Simulation summary

According to HSE, the (100) surface of Cs2CdAsH (P21/m) (21.7 Å film) has an electron affinity of 0.88 eV.

At the DFT-LDA level, the (11-20) surface plane of KRhSe2 (R3m) (d_slab = 9.6 Å) shows an electron affinity of 3.74 eV.

According to HSE, the (100) surface of SrLa2S2F4 (I4/mmm) (6.0 Å film) has an electron affinity of 2.59 eV.

At the HSE level, the (11-20) surface plane of Ga5N2As2Sb (R3m) (d_slab = 5.6 Å) shows an electron affinity of 4.17 eV.

According to PBEsol+D3(BJ), the (010) surface plane of MgBe2S3 (Cc) (d_slab = 5.5 Å) has an electron affinity of 3.07 eV.

At the GGA-PBEsol level, the (001) surface plane of HgP2 (P43212) (d_slab = 9.8 Å) shows an electron affinity of 3.61 eV.

According to r2SCAN+rVV10, the (001) surface plane of NiV2O6 (nickel metavanadate) (C2/c) (d_slab = 8.0 Å) has an electron affinity of 6.15 eV.

According to DFT-LDA, the (100) surface plane of CaInO2Cl (C2/m) (d_slab = 10.8 Å) has an electron affinity of 4.97 eV.

At the HSE level, the (100) surface plane of AgBiSTe (P4/nmm) (d_slab = 4.7 Å) shows an electron affinity of 4.22 eV.

According to HISS, the (010) surface of PbO (P212121) (8.2 Å film) has an electron affinity of 1.88 eV.

At the GAM level, the (010) surface plane of NaPSe3 (C2/m) (d_slab = 11.5 Å) shows an electron affinity of 3.10 eV.

According to HISS+SOC, the (001) surface of Ca2LaSbO6 (P21/c) (4.1 Å film) has an electron affinity of 1.59 eV.

According to r²SCAN, a (110) slab of ordered Zr0.5Ti0.5O2 (thickness ≈ 7 Å, indexed as {100} in the underlying tetragonal cell) has an electron affinity of 4.78 eV.

According to r²SCAN, the (110) surface plane of InBN2 (I-42d) (d_slab = 4.8 Å) has an electron affinity of 4.14 eV.

According to LAK, the (10-11) surface of CdPbO3 (R-3) (9.3 Å film) has an electron affinity of 5.96 eV.

At the HSE06+D3(BJ) level, a 2D form of ordered HfS0.2Se1.8 (Cm) (N = 2 layers) shows an electron affinity of 4.87 eV.

According to MS1, the (100) surface plane of ordered CdSn0.5Si0.5P2 (I-4) (d_slab = 5.8 Å) has an electron affinity of 3.66 eV.

According to BEEF-vdW, the (010) surface of SrLaAgSTe2 (Cmcm) (7.2 Å film) has an electron affinity of 3.47 eV.

At the rev-vdW-DF2 level, the (11-20) surface of GaB3N3P (P3m1) (4.3 Å film) shows an electron affinity of 4.79 eV.

According to HSE, the (11-20) surface plane of KCdSbCl6 (P312) (d_slab = 10.3 Å) has an electron affinity of 3.23 eV.

At the GGA-PBEsol level, the (100) surface plane of K2LiScCl6 (I4/m) (d_slab = 10.3 Å) shows an electron affinity of 3.67 eV.

At the GGA-PBEsol level, the (10-11) surface plane of Na2ThAs2 (P-3m1) (d_slab = 13.7 Å) shows an electron affinity of 4.30 eV.

According to r²SCAN, the (110) surface plane of Ca2Ti2SnO8 (C2/m) (d_slab = 10.5 Å) has an electron affinity of 2.90 eV.

At the r2SCAN+D3(BJ)-ATM level, the (11-20) surface plane of BaMoF6 (R-3m) (d_slab = 11.2 Å) shows an electron affinity of 5.40 eV.

At the DFT-LDA level, the (10-10) surface of In2S (P31m) (11.4 Å film) shows an electron affinity of 4.30 eV.

According to HSE06+D3, a 2D form of AuPS2 (Pm) (N = 3 layers) (remark: doubtful) has an electron affinity of 3.66 eV.

According to HISS, the (100) surface plane of ordered In0.8Al0.2P0.2Sb0.8 (Imm2) (d_slab = 4.4 Å) (remark: doubtful: this k-mesh is coarse for a metal) has an electron affinity of 3.60 eV.

According to GGA-PBEsol, the (10-11) surface plane of BaZn2Sb2 (P-3m1) (d_slab = 10.5 Å) has an electron affinity of 3.51 eV.

According to HSE, the (010) surface plane of ordered InP0.5As0.5 (Pmc21) (d_slab = 7.3 Å) has an electron affinity of 3.71 eV.

According to HSE, the (11-20) surface plane of ordered Sn0.4Ge0.6Se0.2Te0.8 (R3m) (d_slab = 4.3 Å) has an electron affinity of 3.74 eV.

According to GGA-PBEsol, the (11-20) surface of BaOsFeO6 (P312) (10.2 Å film) (remark: doubtful) has an electron affinity of 5.05 eV.

At the HSE level, the (110) surface of Ti2Pd2GaBi (I-42d) (8.6 Å film) shows an electron affinity of 3.86 eV.